First-principles data

Within r2SCAN+rVV10, the band of the Hf-Cl stretch of Cl bonded to Hf and Ru (2 modes per cell) at the reacting site after the step HfCl4 → HfCl3* + Cl* on bare Ru(0001) (1.0 nm² cell) (remark: the product may have lower forms) is found to have an average length of the stretching bonds of 2.405 Å and a Cartesian harmonic force constant k coupling the two atoms along their bond of 9.5 eV/Å². The band of the antisymmetric Hf-N stretch of N bonded to two C and Hf (mixed with the rock of CH3 bonded to N; 2 modes per cell) at the reacting site after the step Ge-H* + Hf(NMe2)4 → Ge-Hf(NMe2)3* + HNMe2 on Ge(100)-(2×1)-H phase with all dimers doubly occupied as H–Ge–Ge–H (cell area 1.3 nm²) was studied in rev-vdW-DF2 (remark: the product may have lower forms), where its average length of the stretching bonds equals 2.013 Å. The band of the Si-Ge stretch of GeH3 bonded to Si (mixed with the motion of the slab's own bonds; 2 modes per cell) at the reacting site after the step Ge2H6(g) → GeH3* + GeH3* (at the two atoms of one dimer (bare Si and bare Si)) on Si(001)-(2×1) surface terminated with hydrogen except at the reaction site (cell area 2.4 nm²) was studied in PBEsol (remark: the product may have lower forms), where its average length of the stretching bonds equals 2.376 Å. The band of the C-C stretch of CH3 bonded to C (mixed with the N-C stretch of CH3 bonded to N; 2 modes per cell) at the reacting site after the step O-H* + Hf(NEtMe)4 → O-Hf(NEtMe)3* + HNEtMe on OH-terminated α-cristobalite SiO2(101) with 4.9 single Si-OH groups per nm² (cell area 1.6 nm²) was studied in r2SCAN+rVV10 (remark: the product may have lower forms), where its average length of the stretching bonds equals 1.521 Å, its Cartesian harmonic force constant k coupling the two atoms along their bond equals 18.5 eV/Å² and its band composition (share of the assigned motion) equals 27 %.